Task: estimate the rigid-ion Morse (force field) result for Ruddlesden-Popper Fe2O6Sr3 (shear strain of +4.5% between the [001] and [110] directions) (remark: not the ground state).
Answer: lowest zone-center optical phonon frequency (negative if imaginary) 72.29 cm^-1

Task: estimate the PET-OMat-S (machine-learned potential) result for NbPdPt [Imm2] (on the lattice of NbCoPd) (remark: doubtful).
Answer: lowest zone-center optical phonon frequency (negative if imaginary) 169.1 cm^-1

Task: estimate the GAM result for H4I3NSn [R3].
Answer: lowest zone-center optical phonon frequency (negative if imaginary) 31.65 cm^-1

Task: estimate the HSE06 hybrid DFT result for NbO6Pb2Zr [R3m].
Answer: lowest zone-center optical phonon frequency (negative if imaginary) -37.86 cm^-1

Q: What does N12 give for ordered LiBeP0.5As0.5 [P-6m2]?
A: The lowest zone-center optical phonon frequency (negative if imaginary) is 15.48 cm^-1, the mean clamped-ion dielectric constant is 12.23 and the directionally averaged long-wavelength refractive index is 3.497.

Task: estimate the HSE06 hybrid DFT result for Cd2ZnSe3 [P3m1].
Answer: lowest zone-center optical phonon frequency (negative if imaginary) 33.98 cm^-1

Q: What does DFT-LDA give for Al2As3Ga [Immm]?
A: The lowest zone-center optical phonon frequency (negative if imaginary) is 79.52 cm^-1.

Q: What does DFT (PBEsol) give for AuNb [Cmme]?
A: The lowest zone-center optical phonon frequency (negative if imaginary) is 44.26 cm^-1.

Q: What does MACE-MPA-0 (machine-learned potential) give for P2ScTi [R-3m] (pressurized to 15 GPa)?
A: The lowest zone-center optical phonon frequency (negative if imaginary) is 228.4 cm^-1.

Task: estimate the HISS result for BaScSe2 [R-3m].
Answer: lowest zone-center optical phonon frequency (negative if imaginary) 106.9 cm^-1

Q: What does r2SCAN meta-GGA give for Ag2Al2Mg [C2/m]?
A: The lowest zone-center optical phonon frequency (negative if imaginary) is 68.76 cm^-1.

Q: What does DFT (PBEsol) give for AgAuIn2Zr8 [C2/m] (+3% equibiaxial strain in (001), other strain components zero)?
A: The lowest zone-center optical phonon frequency (negative if imaginary) is 56.80 cm^-1.